DFT results

With r²SCAN+rVV10, we obtain for NaCrCl3 (space group P21/c, monoclinic) a formation enthalpy of -1.71 eV atom⁻¹.
Calculations on Na2AgI4 (space group Cm, monoclinic) with r2SCAN yield a formation enthalpy of -0.92 eV atom⁻¹.